[r²SCAN] CdAl (space group #164), 4 + 4 superlattice: density of states within about 0.4 eV of the Fermi level = 0.354 states/eV per atom
[vdW-DF-C09] La3PS2 (space group #12): density of states within about 0.4 eV of the Fermi level = 0.458 states/eV per atom
[GGA-PBEsol] Ga4Zr3LuLa2 (space group #21): density of states within about 0.4 eV of the Fermi level = 1.079 states/eV per atom, shear modulus (Hill average) = 33.69 GPa, Young's modulus (Hill average) = 88.37 GPa, highest zone-centre vibration of the computed cell = 225.6 cm⁻¹, energy of mixing from LaLu2Ga2 and LaZr2Ga2 in the I4/mmm structure = 20.16 meV/atom, Poisson's ratio (Hill average) = 0.312
[HISS] Y2AgO2 (space group Fmmm): density of states within about 0.4 eV of the Fermi level = 0.150 states/eV per atom
[optB86b-vdW+U] FeCaSrBaO5 (space group #44): density of states within about 0.4 eV of the Fermi level = 0.190 states/eV per atom, spin polarisation near the Fermi level = 94.34 %, largest spin moment on one atom = 3.757 μB
[HSE] Hf2SiGe (space group Pmn21): density of states within about 0.4 eV of the Fermi level = 0.203 states/eV per atom, highest zone-centre vibration of the computed cell = 359.1 cm⁻¹
[LDA] V6WO12 (space group R-3): density of states within about 0.4 eV of the Fermi level = 0.624 states/eV per atom, spin polarisation near the Fermi level = 87.20 %, largest spin moment on one atom = 1.805 μB
[HSE] In3ZrHf2Mg6 (space group #12): density of states within about 0.4 eV of the Fermi level = 0.358 states/eV per atom, energy of mixing from Mg2HfIn and Mg2ZrIn in the P4/mmm structure = -0.282 meV/atom
[HSE12s] ordered Ca2In0.5Ga2.5Si (space group #44): density of states within about 0.4 eV of the Fermi level = 0.312 states/eV per atom
[GGA-PBEsol] Pt2CuRu3Zr3Sc3 (space group #44): density of states within about 0.4 eV of the Fermi level = 0.606 states/eV per atom, shear modulus (Hill average) = 46.65 GPa, Young's modulus (Hill average) = 127.9 GPa, highest zone-centre vibration of the computed cell = 273.5 cm⁻¹, energy of mixing from ScZrRuPt and ScZrRuCu in the F-43m structure = -12.64 meV/atom, Poisson's ratio (Hill average) = 0.370
[LDA] AlB2-type HfB2: density of states within about 0.4 eV of the Fermi level = 0.101 states/eV per atom
[r²SCAN] ordered Cu5Sn0.5Ge0.5 (space group #12), at 1.5 GPa: density of states within about 0.4 eV of the Fermi level = 0.274 states/eV per atom
[revTPSS] Mo2RuAl3 (space group P63/mmc): density of states within about 0.4 eV of the Fermi level = 0.545 states/eV per atom
[r2SCAN-L] InPt5 (space group #12): density of states within about 0.4 eV of the Fermi level = 0.929 states/eV per atom
[r²SCAN] InPd3 (space group #166): density of states within about 0.4 eV of the Fermi level = 0.728 states/eV per atom
[HSE] Cu3PdNi2P6 (space group #148): density of states within about 0.4 eV of the Fermi level = 0.237 states/eV per atom, highest zone-centre vibration of the computed cell = 363.6 cm⁻¹, energy of mixing from NiCuP2 and PdCuP2 in the P-3m1 structure = 4.558 meV/atom
[r²SCAN] V4W (space group #2): density of states within about 0.4 eV of the Fermi level = 1.333 states/eV per atom, highest zone-centre vibration of the computed cell = 263.8 cm⁻¹
[r²SCAN] Hf2TiAu9 (space group P-3m1): density of states within about 0.4 eV of the Fermi level = 0.875 states/eV per atom, spin polarisation near the Fermi level = 16.21 %, largest spin moment on one atom = 1.527 μB, energy of mixing from TiAu3 and HfAu3 in the Pm-3m structure = -3.828 meV/atom
[LDA] VMoN2 (space group #174): density of states within about 0.4 eV of the Fermi level = 0.450 states/eV per atom
[r2SCAN-L] Ru2YbSi2 (space group #139): density of states within about 0.4 eV of the Fermi level = 0.349 states/eV per atom
[LDA] CaFe2Si2 (space group Fmmm): density of states within about 0.4 eV of the Fermi level = 0.866 states/eV per atom, spin polarisation near the Fermi level = -40.87 %, largest spin moment on one atom = 0.804 μB
[LAK] CoMnYGe2 (space group #22): density of states within about 0.4 eV of the Fermi level = 0.439 states/eV per atom, spin polarisation near the Fermi level = -24.31 %, largest spin moment on one atom = 3.637 μB
[r2SCAN+SOC] ordered Sr0.25Ca0.75RuP (space group #107): density of states within about 0.4 eV of the Fermi level = 0.513 states/eV per atom
[BLYP] Ni2RuW (space group #65): density of states within about 0.4 eV of the Fermi level = 0.765 states/eV per atom